YScO3 (R3c)
functional: HSE06
theoretical smallest direct gap: 6.33 eV
theoretical band-gap energy (incl. SOC): 6.33 eV
crystallographic density D<sub>x</sub>: 4.72 g/cm³
formation energy with respect to competing phases: 42 meV per atom
measured: YScO3 (perovskite, Pnma): density 4.931 g/cm³ (from unit-cell volume); YScO3 (phase not stated): band gap 5.8 eV (film, co-sputtered on Ge)

NaTaN<sub>2</sub> (R3, no. 146)
functional: HSE06
theoretical smallest direct gap: 3.36 eV

Li<sub>2</sub>Sn<sub>2</sub>Te<sub>3</sub> (P-3m1, no. 164)
functional: HSE06
theoretical smallest direct gap: 1.05 eV

Ba<sub>4</sub>TiO<sub>6</sub> (I4/mmm, no. 139)
functional: HSE06
theoretical smallest direct gap: 3.32 eV